Computed values

A (100) slab of Sc5GeSe5 in C2/m (5.7-Å-thick slab) was studied in HSE03 (remark: doubtful: it includes the strain energy of another functional's geometry), where its specific surface energy equals 1.36 J m⁻².
A (010) slab of Ba2Bi2O2Te3 in C2/m (6.5-Å-thick slab) was studied in DFT-HSE06 (remark: doubtful: it includes the strain energy of another functional's geometry), where its specific surface energy equals 0.62 J m⁻².
Within DFT-PBEsol, the (010) surface of Cd2OS in Cm (5.8 Å film) is found to have a specific surface energy of 0.56 J m⁻².
The (110) surface of CoAg3Cu2 in C2/m (10.3 Å film) was studied in r2SCAN+rVV10 (remark: doubtful: it includes the strain energy of another functional's geometry), where its specific surface energy equals 1.61 J m⁻².
A (100) slab of Na3H2I in Immm (8.6-Å-thick slab) was studied in rSCAN (remark: doubtful: it includes the strain energy of another functional's geometry), where its specific surface energy equals 0.29 J m⁻².
Within r2SCAN+D4, the (11-20) surface of Ba4SSe3 in R-3m (6.9 Å film) is found to have a specific surface energy of 0.79 J m⁻².
Within DFT-PBEsol, a (110) slab of NbCoNiAl in F-43m (4.2-Å-thick slab) is found to have a specific surface energy of 2.13 J m⁻².
A (001) slab of Na4UO5 in I4/m (6.9-Å-thick slab) was studied in HISS+SOC (remark: doubtful: it includes the strain energy of another functional's geometry), where its specific surface energy equals 0.56 J m⁻².
Within DFT-r2SCAN, the (100) surface of BaRu2BP in I4mm (4.0 Å film) is found to have a specific surface energy of 1.67 J m⁻².
The (100) surface of V4WRu in Cmmm (10.5 Å film) was studied in DFT-PBEsol, where its specific surface energy equals 3.17 J m⁻².
A (11-20) slab of Sr2NiCu in R3m (8.3-Å-thick slab) was studied in BEEF-vdW (remark: doubtful: it includes the strain energy of another functional's geometry), where its specific surface energy equals 0.65 J m⁻².
Within SOGGA, a (10-10) slab of Mo3Co3Al2 in R32 (8.0-Å-thick slab) (remark: doubtful: it includes the strain energy of another functional's geometry) is found to have a specific surface energy of 2.64 J m⁻².
A (10-10) slab of La3RhPt2Sn3 in P-62m (19.7-Å-thick slab) was studied in r2SCAN+SOC (remark: doubtful: it includes the strain energy of another functional's geometry), where its specific surface energy equals 1.17 J m⁻².
Within DFT-PBEsol, a (001) slab of lithium scandium tetrafluoride in I4_1/a (7.5-Å-thick slab) is found to have a specific surface energy of 0.40 J m⁻².
A (110) slab of TiNb2Mn3 in P4/mmm (6.4-Å-thick slab) was studied in DFT-PBEsol, where its specific surface energy equals 2.88 J m⁻².
Within DFT-PBEsol, the (010) surface of Sc2InAl2N5 in Imm2 (8.8 Å film) is found to have a specific surface energy of 1.06 J m⁻².
Within DFT (LDA), a (010) slab of InSb3Se6 in P2_1/m (8.2-Å-thick slab) (remark: doubtful: it includes the strain energy of another functional's geometry) is found to have a specific surface energy of 0.40 J m⁻².
A (11-20) slab of GdCuO2 in R-3m (7.2-Å-thick slab) was studied in SevenNet-l3i5 (machine-learned potential), where its specific surface energy equals 0.85 J m⁻².
Within PET-MAD-S 1.6 (machine-learned potential), a (001) slab of Ti2NbPd8 in C2/m (6.0-Å-thick slab) is found to have a specific surface energy of 1.94 J m⁻².
A (110) slab of RbScO2 in I-42d (8.4-Å-thick slab) was studied in DFT-r2SCAN, where its specific surface energy equals 1.05 J m⁻².
A (110) slab of Sc5Pd4Zn in P4/mmm (4.6-Å-thick slab) was studied in r2SCAN+rVV10 (remark: doubtful: it includes the strain energy of another functional's geometry), where its specific surface energy equals 1.47 J m⁻².
Within AM05, the (10-10) surface of RbFeMo2O8 in P-3 (14.8 Å film) (remark: not the ground state; doubtful: it includes the strain energy of another functional's geometry) is found to have a specific surface energy of 1.53 J m⁻².
A (001) slab of Mn2Fe in C2/c (5.9-Å-thick slab) was studied in DFT-r2SCAN (remark: doubtful), where its specific surface energy equals 3.18 J m⁻².
A (10-11) slab of Au6AgSn8 in R-3 (13.1-Å-thick slab) was studied in N12 (remark: doubtful: it includes the strain energy of another functional's geometry), where its specific surface energy equals 0.43 J m⁻².
The (110) surface of SrGaSb in Pnma (8.3 Å film) was studied in vdW-DF2 (remark: doubtful: it includes the strain energy of another functional's geometry), where its specific surface energy equals 0.49 J m⁻².
A (010) slab of Sc3InGaN5 in Imm2 (6.8-Å-thick slab) was studied in DFT-HSE06, where its specific surface energy equals 1.06 J m⁻².
Within DFT-HSE06, a (100) slab of Sc2MnGe2 in P4/mbm (13.0-Å-thick slab) (remark: not the ground state; doubtful: it includes the strain energy of another functional's geometry) is found to have a specific surface energy of 1.56 J m⁻².
Within DFT-PBEsol, the (110) surface of MgHf2In3 in P4/mmm (4.4 Å film) is found to have a specific surface energy of 1.21 J m⁻².
Within EAM (force field), a (100) slab of TiTa8 in I4/mmm (19.6-Å-thick slab) is found to have a specific surface energy of 2.47 J m⁻².
A (100) slab of Y2Pd2Au in P4/mbm (7.4-Å-thick slab) was studied in DFT-r2SCAN, where its specific surface energy equals 1.32 J m⁻².
A (100) slab of Pb3SnSe4 in I4/mmm (15.2-Å-thick slab) was studied in DFT-PBEsol (remark: doubtful), where its specific surface energy equals 0.20 J m⁻².
A (100) slab of TaNb5W2 in I4/mmm (9.1-Å-thick slab) was studied in DFT-HSE06 (remark: doubtful: it includes the strain energy of another functional's geometry), where its specific surface energy equals 2.58 J m⁻².